Simulation summary

Crystal, Space group, Case, Functional, Remark, ΔE_sub [eV]
4H hexagonal elemental silver, -, "Bi_Ag (site 1 of 2), on 1 of 48 sublattice sites", PET-OMAD-S (machine-learned potential), -, 0.55
cubic Au7Ni, "Fm-3m, #225", "In_Au (next to 10 Au and 2 Ni), on 1 of 28 sublattice sites", r2SCAN+SOC, -, -0.63
trigonal Pd6Y2P3, "P31m, #157", "Ta_Y, on 1 of 6 sublattice sites", HSE06, doubtful: it includes the strain energy of another functional's geometry, 3.49
TaWSi4, C2/m, "Ge substituting for Si (next to 5 Si, 4 Ta and 1 W), 1 in 24", PBEsol, -, 0.56
Sb3AsS6, -, "Se substituting for S (site 4 of 6) in a sheet, 1 in 18", PET-OMat-S+D3(BJ) (machine-learned potential), -, 0.27
InAlTe3, R3m, "Sn substituting for Al, 1 in 7", rVV10, -, 0.06
monoclinic AlGaInAs3, "C2, #5", "Bi_As (next to 1 Al, 1 Ga and 2 In), on 1 of 18 sublattice sites", LDA, doubtful: it includes the strain energy of another functional's geometry, 1.10
Mg3CdSn2O8, Imm2, "Cl substituting for O (next to 1 Cd, 2 Mg and 1 Sn), 1 in 16", PBEsol, -, 2.77
trigonal ordered PtSSe0.75Te0.25, "P3m1, #156", "Ga_Pt (next to 6 Se), on 1 of 12 sublattice sites", LDA, doubtful: it includes the strain energy of another functional's geometry, -0.69
orthorhombic SnHgAg2Se2Te2, "Fmm2, #42", "Bi_Hg, on 1 of 4 sublattice sites", LDA, doubtful: it includes the strain energy of another functional's geometry, 0.59
Hf3ZrC2N2, R3m, "O substituting for C (next to 3 Hf and 3 Zr), 1 in 8", PBEsol, -, -3.17
akimotoite (magnesium metasilicate), "R-3, #148", "Pd_Si, on 1 of 14 sublattice sites", HSE06, -, 7.83
Ga2AlN2P, P3m1, "In substituting for Ga (next to 4 N), 1 in 8", MACE-MPA-0 (machine-learned potential), -, 0.85
AlB2-type molybdenum diboride, -, "Al_Mo, on 1 of 8 sublattice sites", HSE06, doubtful: it includes the strain energy of another functional's geometry, 0.34
orthorhombic Ti5Si, "Cmmm, #65", "Mn_Ti (site 1 of 3), on 1 of 30 sublattice sites", WC, doubtful: it includes the strain energy of another functional's geometry, 0.40
CdZnSe2, I-42d, "S substituting for Se, 1 in 16", PBEsol, -, -0.19
cubic FeInF3, "Pm-3m, #221", "Hg_In, on 1 of 8 sublattice sites", LDA, doubtful: it includes the strain energy of another functional's geometry, 0.78
orthorhombic In4AuBa2Ge3, "C222, #21", "Sb_Ge (4-fold site), on 1 of 9 sublattice sites", r2SCAN+SOC, doubtful: it includes the strain energy of another functional's geometry, -0.14
In3Ga2Al3As8, Cm, "B substituting for Al (site 1 of 3), 1 in 9", SCAN+rVV10, doubtful: it includes the strain energy of another functional's geometry, 1.96
trigonal niobium monosulfide, "P3m1, #156", "Pb_Nb, on 1 of 18 sublattice sites", r²SCAN, -, 3.93
tetragonal Ga9TiSc2, "P4/mmm, #123", "Si_Ga (site 4 of 4), on 1 of 18 sublattice sites", r²SCAN, -, 0.63
rock-salt MgSe, Fm-3m, "Ta substituting for Mg, 1 in 27", HSE06, -, 3.36
NbSeO5, P1, "Sc substituting for Nb (6-fold site), 1 in 4", PBEsol, -, 0.39
rhombohedral GaZr2C, "R3m, #160", "Li_Ga, on 1 of 7 sublattice sites", vdW-DF2, doubtful: it includes the strain energy of another functional's geometry, 1.43
rhombohedral ZnSc2O4, "R3m, #160", "S_O (site 2 of 4), on 1 of 16 sublattice sites", PBEsol, -, 3.51
monoclinic ordered AgAlS0.5Se1.5, "C2, #5", "P_S, on 1 of 4 sublattice sites", HSE06, doubtful: it includes the strain energy of another functional's geometry, 2.13
tetragonal CaCs2Cl2I2, "I4/mmm, #139", "Te_I, on 1 of 10 sublattice sites", TM, doubtful: it includes the strain energy of another functional's geometry, 2.74
tetragonal Al2CuNiPt2Ti2, "P-4m2, #115", "Ga_Ni, on 1 of 4 sublattice sites", r²SCAN, -, 0.61
In5AlP3As3, P1, "N substituting for P (site 3 of 3), 1 in 6", PET-MAD-S 1.6 (machine-learned potential), -, 0.94
triclinic ordered Sn0.6Ge0.4SSe, "P1, #1", "Te_S (site 2 of 5), on 1 of 10 sublattice sites", SCAN+rVV10, doubtful: it includes the strain energy of another functional's geometry, 0.80
ordered W0.5Mo0.5STe, -, "As_S (next to 1 Mo and 2 W) in a sheet, on 1 of 12 sublattice sites", PET-OMat-S+D3(BJ) (machine-learned potential), -, 1.66
TaRh2Zn, I4/mmm, "Cu substituting for Zn, 1 in 8", r²SCAN, -, 0.50